Computed values

tetragonal CaFe$_2$As$_2$ (I4/mmm, tetragonal) by r²SCAN -> modulus of rigidity 24 GPa, modulus of elasticity 63 GPa
orthorhombic ordered Sr$_{0.5}$Ca$_{0.5}$Ag (Pmma, orthorhombic) by r²SCAN -> D$_{calc}$ 4.87 g cm⁻³, energy above the lowest-energy combination of other phases 9 meV per atom, cohesive energy of the solid 2.69 eV atom⁻¹, density of states at the Fermi energy 0.62 per eV per atom
YSc2Mg2 (I4/mmm), (101) surface by r²SCAN -> γ$_{surf}$ 1.07 J m-2
rhombohedral ZnBeS$_2$ (01-18) surface (R3m, rhombohedral) by r2SCAN+rVV10 -> γ$_{surf}$ 0.71 J m-2
monoclinic Dy2O3 (C2/m), interstitial As by r²SCAN (remark: with the framework broken) -> binding energy for single-As insertion -5.23 eV
Hf3Sn (Cmcm), (221) surface by r2SCAN+rVV10 -> work function Φ 4.11 eV
Mg3ZnN (Pm-3m), neutral Zn vacancy, Zn-rich by r²SCAN -> E$_{form}$ 0.62 eV
BiZn32Ta15O72 (P3) by r²SCAN -> D$_{calc}$ 7.78 g cm⁻³, energy above the lowest-energy combination of other phases 36 meV per atom, cohesive energy of the solid 5.35 eV atom⁻¹
monoclinic CrFeSb$_4$ (P2/m, monoclinic) by r²SCAN -> atomic volume 22.0 A^3/atom
tetragonal ZrCuGe$_2$ (112) surface (P4/nmm, tetragonal) by r²SCAN -> γ$_{surf}$ 1.54 J m-2
orthorhombic Ti$_4$ZnGa$_3$ (111) surface (Fmmm, orthorhombic) by r²SCAN -> work function Φ 3.96 eV
Sc2Ni3Ir (R-3m), (11-23) surface, no spin by r²SCAN -> work function Φ 4.00 eV
BZT (Ba$_3$ZnTa$_2$O$_9$) by r²SCAN -> theoretical energy gap 3.99 eV
tetragonal Ti$_3$Te$_2$ (I4/mmm, tetragonal) by r2SCAN+rVV10 -> atomic volume 22.1 A^3/atom
hexagonal TiVSiC (P-6m2, hexagonal), neutral Va$_{\mathrm{Si}}$ center by r²SCAN -> net moment change per monovacancy (ΔM$_{vac}$) 0.00 μB
orthorhombic AgPtAsS$_2$ (010) surface (Cmc2$_1$, orthorhombic) by r²SCAN (remark: on (010), C next to Ag, H to S) -> ΔE‡_diss(CH$_4$*, r²SCAN) 1.86 eV, DFT-r2SCAN reaction barrier for CH$_4$ dissociation starting from the free molecule and clean surface 1.711 eV, adsorption energy ΔE$_{ads}$ of CH$_4$ dissociated into neighboring fragments, calculated with r2SCAN 1.43 eV, energy of the CH$_4$ dissociation transition state with the r2SCAN functional 1.71 eV